First-principles data

Calculations on the gas-phase dissociative electron attachment e⁻ + ZrI4 → ZrI3 + I⁻ with ωB97M-V//ωB97X-D3(BJ) (remark: not checked against measurements) yield a minimum energy thermochemically required for the reaction at 0 K of 0.28 eV.